{"compound": "F-43m AlSb(100) on I-42d CuInTe2(001), fit 3", "method": "r²SCAN+rVV10 with HSE06 band edges", "remark": "not checked against measurements", "VBO (AlSb − CuInTe2) [eV]": -0.40, "CBO (AlSb − CuInTe2) [eV]": 0.33}